When BaGa2H2 in P-3m1 (-1.5% uniaxial strain along [0001]) is calculated with vdW-DF-cx, the calculated energy band gap is 0.00 eV.